Simulation summary

Task: estimate the DD-PBE0 on HSE06 geometries result for the N–Ca complex (N_O–Ca_Hf) in monoclinic hafnium oxide (space group P2_1/c, #14) (charge +2, spin 1/2, on the O site with 3 Hf at a mean 2.08 Å, about C1 symmetry, nucleus: O with 3 Hf at 2.13 to 2.20 Å and 1 Ca at 2.32 Å, 2.68 Å from the atom with the most spin).
Answer: isotropic ¹⁷O hyperfine coupling a -2.92 MHz, axial ¹⁷O hyperfine coupling b (A∥ = a + 2b) -3.24 MHz, quadrupole coupling eQVzz/h of ¹⁷O 1.26 MHz and net spin on the atom (in its Voronoi cell) 0.018 electrons

Q: What does r²SCAN on HSE06 geometries give for Rh at the Al position in α-alumina (space group R-3c, #167) (charge +2, spin 1, about C1 symmetry, nucleus: O with 3 Al at 1.88 to 2.03 Å and 1 Rh at 1.94 Å, 1.94 Å from the atom with the most spin) (remark: in a test radical the isotropic part was over 25% off the all-electron value)?
A: The isotropic ¹⁷O hyperfine coupling a is -6.71 MHz and the axial ¹⁷O hyperfine coupling b (A∥ = a + 2b) is -7.75 MHz.